DFT results

the reaction cyclo[CH(SiCl3)CHCHCHCH]* → (Cp)* + SiCl3* on Si-terminated hexagonal MoSi2(10-11); rev-vdW-DF2; dTS(Si-C), breaking bond 2.80 angstrom; abs(ν_imag) at the TS, rigid slab 110 cm^-1; net QTAIM charge on the adsorbate in the transition state -1.34 e; zero-point energy contribution to the forward activation barrier -0.07 eV
C [Fd-3m], La on C's site, charge -1; PBEsol (remark: from a small supercell, whose images affect the defect strongly); La self-force constant (same in all directions) 33.0 eV/Å²
clean Si(001)-(2×1) surface, reaction GeH2(g) → GeH2* (addition to dangling bonds; the Ge atom bridges the two sites) at neighbouring atoms of two dimers in one row (bare Si and bare Si), A = 2.36 nm² per surface cell; transition-state theory on r2SCAN+rVV10 (remark: this method missed its lab check on barriers; a barrierless path may exist; a lower path may exist; a state with two lone dangling bonds may have a lower, spin-polarized form); log10 of the rate constant in s⁻¹ from the adsorbed state at 400 °C 5.4; log10 of the rate constant in s⁻¹ from the adsorbed state at 600 °C 7.1; log10 of the rate constant in s⁻¹ from the adsorbed state at 800 °C 8.2; log10 of the rate constant in s⁻¹ from the adsorbed state at 1000 °C 8.9
the reaction SiClN(CH3)2* → N(CH3)2* + SiCl* on Si-terminated IrSi(011) (axes b < a < c); rev-vdW-DF2 (remark: this method missed its lab check); barrier height from the adsorbed reactant to the transition state 0.74 eV
non-crystalline InGaZnO4, O atom (bonded to 2 In and 1 Ga at 1.85 to 2.10 Å), melt-quench model no. 2, without defects; HSE06 on r2SCAN geometries (remark: such values missed their lab check; a learned potential made the glass); C_Q(¹⁷O) 5.66 MHz
sinoite (Si2N2O), C_N-H_i pair, charge -1, spin 1/2, about C1 symmetry, nucleus: Si with 1 O at 1.63 Å, 2 N at 1.73 to 1.75 Å and 1 C at 1.77 Å, 2.65 Å from the atom with the most spin; HSE06 (remark: this charge is never the stable one; the isotropic part lacks core polarization); isotropic hyperfine interaction with the ²⁹Si nucleus 9.82 MHz; anisotropic ²⁹Si hyperfine constant b (A∥ = a + 2b) -2.61 MHz
clean C54-TiSi2(001), reaction MoCl5 → MoCl4* + Cl* at a full inhibitor layer of (dimethylamino)trimethylsilane (bound by SiMe3(NMe2) → SiC3H9* + C2H6N*; 1.3 per nm²), A = 1.57 nm² per cell; r2SCAN+rVV10 (remark: not checked against measurements; other bonds change too; the slab has a lower form); E(adsorbed products) − E(separated reactants) -6.24 eV
MoOBr4 adsorbed on Mo/N-terminated β-Mo2N(001); rev-vdW-DF2 (remark: this method missed its lab check); adsorption energy E_ads (negative = bound) -6.46 eV; reaction energy to form it from solid molybdenum and gaseous HBr, H2O and H2 -7.50 eV
GaAs [F-43m], intrinsic stacking fault (ISF) on (111), biaxially stretched by 2% in the plane; PBEsol on r2SCAN geometries (remark: not checked against measurements); fault energy per unit area 62.6 mJ/m²
an adlayer of atomic N on Si-terminated TaSi2(10-12), 1.53 nm² cell; RPBE//rev-vdW-DF2 (remark: not checked against measurements; the surface itself rearranges; at best metastable in rev-vdW-DF2; lies above a mixture of thinner and denser layers in rev-vdW-DF2; may be far too high, as forms that rebuild the surface were set aside); mean formation energy per adsorbate at 11.1 per nm², against N2(g) -0.39 eV; mean formation energy per adsorbate at 13.8 per nm², against N2(g) -0.25 eV
the reaction CH3C(O)CHC(CH2)O* + O* → CH2C(O)CHC(CH2)O* + OH* on Mo(321); rev-vdW-DF2 (remark: not checked against measurements); ΔEr (each adsorbed species calculated separately) 0.41 eV
RuAl [Pm-3m], freestanding 1.9 nm thick membrane with (110) surface orientation, made, 9 layers of atoms, upper face decorated with ordered hydrogen adatoms (7.9 nm⁻²), J ∥ [1-10], T = 300 K; PBEsol on rescaled r2SCAN geometries (remark: not checked against measurements; a slightly lower magnetic state may exist; for the clean film: functionals differ widely on its moments); ballistic conductance ratio G/G_clean (same crystallographic direction) 0.895
surface reaction between RuOF4* and SiH3* giving RuOF3* and SiH3F* on ruthenium (0001); r2SCAN+rVV10//rev-vdW-DF2 (remark: the same calculation in rev-vdW-DF2 missed its lab check; only an estimate, as no saddle converged; a reactant or product has no intact minimum); ETS − EIS, with the reactants adsorbed separately as the initial state 0.68 eV
Lu5Sn3 [P63/mcm], after r2SCAN structural relaxation; r2SCAN + SOC; Fermi velocity averaged over the Fermi surface 2.87 ×10⁵ m/s
TaRhTe4 [Pmn21], r2SCAN-optimized geometry with lattice parameters a < b < c; r2SCAN + SOC + Boltzmann transport with a constant relaxation time (remark: the same calculation in r2SCAN missed its lab check on Hall coefficients for a constant mean free path; without dispersion, so weakly bound layers or chains may lie too far apart; its Fermi surface is small, so slight doping could change this greatly; so anisotropic that a polycrystal's value can lie far from the mean); low-field ordinary Hall constant at 295 K for a field applied along the a direction (positive if hole-like) 561 ×10⁻¹⁰ m³/C; ordinary Hall coefficient R0 at 295 K in a weak field parallel to b (negative for electron-like carriers) 267 ×10⁻¹⁰ m³/C; ordinary weak-field Hall coefficient at 295 K with the field along the c axis (negative for electron-like carriers) 88.9 ×10⁻¹⁰ m³/C; orientationally averaged weak-field ordinary Hall coefficient at 295 K 305 ×10⁻¹⁰ m³/C
hexagonal La2O3, Vac_La-Vac_O pair, net charge -2, electron spin 1/2, host O site with 4 bonds to La averaging 2.39 Å, symmetry close to Cs; r2SCAN on HSE06 geometries; total spin population on the La atoms 0.69 electrons; total spin population on the O atoms 0.31 electrons
pair of neutral Ca and Re atoms in vacuum, lowest-energy electronic solution found, vs. two non-interacting atoms; scalar-relativistic PBE0 (remark: not checked against measurements); interaction energy at a separation of 0.7 Å 633.1 eV; interaction energy at a separation of 0.8 Å 373.9 eV; interaction energy at a separation of 0.9 Å 225.7 eV
non-crystalline Ga2O3, Ga atom (bonded to 5 O; 2.49 Å from the defect) at interstitial H (charge +1; as a hydroxyl; nearest metals Ga at 2.3 Å, Ga at 2.4 Å, Ga at 2.5 Å, Ga at 2.7 Å and Ga at 3.1 Å); HSE06 on r2SCAN geometries (remark: such values missed their lab check; a learned potential made the glass); quadrupole interaction constant C_Q of the ⁷¹Ga nucleus 22.3 MHz
(100) HfF4, reaction Hf(hfac)2* + F* + Hhfac(g) → Hf(hfac)3* + HF(g) at a top Hf atom (originally bonded to 6 F), surface area of 1.52 nm² per cell; r2SCAN+rVV10 (remark: not checked against measurements; a state may be metastable; crowded by its periodic images); ligand uptake energy (negative = exothermic) 0.34 eV
gaseous HfCp2(OH), name: bis(cyclopentadienyl)(hydroxo)hafnium; ωB97X-D3(BJ); minimum center–ligand bond length r(Hf–C) 2.465 angstrom; longest Hf(center)–C(ligand) distance 2.515 angstrom; r(Hf-O) 1.983 angstrom; Cp–Hf–Cp bond angle 135 degrees; ∠(Cp–Hf–O)_min 111 degrees; maximum Cp–Hf–O angle 113 degrees
the aqueous cleavage of the Si-O bond of Si(CH3)2(OH)-OSiH3 (a cluster model of a low-k organosilicate) by HF, 3 further explicit waters, etchant at 1 mol/L, associative path; ωB97M-V/C-PCM//B3LYP-D4 (remark: this method missed its lab check); Δ‡G at 25 °C (greatest increase from the reactants or any preceding local minimum) 95.1 kJ/mol; decadic logarithm of the Eyring–Polanyi rate per bond in s⁻¹ at 25 °C with etchant at 1 mol dm⁻³ -3.9
adsorbed O atom on Ni/Si-terminated NiSi(111) in the presence of preadsorbed Si (13.0 atoms nm⁻²), in-plane cell area 1.16 nm²; rev-vdW-DF2; shortest O–Si bond length between adsorbate and surface 1.69 angstrom
self-localized holes in the peroxide configuration (q = +2) in an amorphous In-Ga-O network with 1 In to every 2 Ga, at most a few Å from an O site at E_VBM, starting coordination 3 × Ga (r = 1.84, 1.87, 1.89 Å), μe at the CBM, vs. the perfect film; HSE06 (remark: a learned potential made the glass; not checked against measurements, and a related check on crystals missed; one site in one model); E_f (q = +2) 3.98 eV
cubic Y2O3 [Ia-3], Al_Y center, 8a site, 6-fold coordinated by O, average neighbour distance 2.28 Å, with elemental reservoirs; HSE06 (remark: a hybrid suits this metal reservoir poorly; not checked against measurements); formation energy for EF in the middle of the band gap 3.30 eV; defect charge state q (EF at midgap) 0.00 e; formation energy E_f of the defect with charge +4 for a Fermi level at the top of the valence band 0.83 eV; formation energy E_f of the defect with charge +3 for a Fermi level at the top of the valence band 1.17 eV; formation energy E_f of the defect with charge +2 for a Fermi level at the top of the valence band 1.52 eV; formation energy E_f of the defect with charge 0 for a Fermi level at the top of the valence band 3.30 eV